DFT results

NbTi5C6 in C2/m by PET-OMat-S (machine-learned potential) → shear modulus (Hill average) 170.1 GPa, Young's modulus (Hill average) 417.0 GPa, Poisson's ratio (Hill average) 0.226, longitudinal speed of sound in a polycrystal 9.456 km/s, transverse speed of sound in a polycrystal 5.625 km/s, elastic Debye temperature 849.2 K
Cs2CaCl2I2 in I4/mmm, (100) surface, 8.1 Å film by DFT-r2SCAN → ionization potential 5.4 eV